Task: estimate the LDA on r2SCAN+rVV10 geometries result for a free-standing (-111) film of 6 cation layers cut from monoclinic (P21/c) HfO2 (bare, doped with 2 Sm for Hf and 1 O vacancy per 44 Å² cell, dopants in the middle layers) (remark: not checked against measurements).
Answer: solution energy (taking up bixbyite Sm2O3 and giving off monoclinic HfO2) 0.764 eV per Sm and magnitude of the dopant-induced change in the vacuum potential step across the slab 0.57 eV